First-principles data

BBr2* dissociation to BBr* + Br* at the (110) surface of molybdenum was studied in harmonic transition-state theory on RPBE//rev-vdW-DF2 (remark: no saddle, as the path falls straight to the products; a reactant or product has no intact minimum), where its common logarithm of the rate constant of the back reaction in s⁻¹ per site, at 300 °C and unit coverages equals 2.2. Within harmonic transition-state theory on RPBE//rev-vdW-DF2, Me-amd* + BH* formation from BHN(C(CH3)(NCH3))(CH3)* on a (10-15)-oriented Ru surface (Me-amd: N,N'-dimethylacetamidinate) (remark: the barrier may be far too high, as the path may not begin at the reactant's lowest pose) is found to have a common logarithm of the rate constant of the back reaction in s⁻¹ per site, at 300 °C and unit coverages of 5.1. Within harmonic transition-state theory on rev-vdW-DF2, the reaction RhF* → Rh* + F* on Rh(111) precovered with 23.8 B per nm² (1.01 nm² cell) (remark: this method missed its lab check on clean surfaces' barriers; the surface itself rearranges; the layer rearranges into a lower form than its reference; an adsorbed state may be short-lived; the layer has a lower arrangement that the search missed; the saddle has no imaginary mode on a rigid slab; counts from the reactant's rearranged layer) is found to have a common logarithm of the rate constant of the back reaction in s⁻¹ per site, at 300 °C and unit coverages of -1.4. Within harmonic transition-state theory on r2SCAN+rVV10//rev-vdW-DF2, the dissociation of MoO2I2* into MoO2I* and I* on Si-terminated hexagonal MoSi2(10-11) (remark: the same calculation in rev-vdW-DF2 missed its lab check on barriers; the surface itself rearranges; it probably has a faster way to split) is found to have a common logarithm of the rate constant of the back reaction in s⁻¹ per site, at 300 °C and unit coverages of 6.9. dissociation of adsorbed SiI3CH3 into SiI2CH3* and I* on Si-terminated C54 TiSi2(111) was studied in harmonic transition-state theory on RPBE//rev-vdW-DF2, where its common logarithm of the rate constant of the back reaction in s⁻¹ per site, at 300 °C and unit coverages equals 2.4 and its log10 of the probability of reaction per surface impingement from the gas at 300 °C equals -11.8.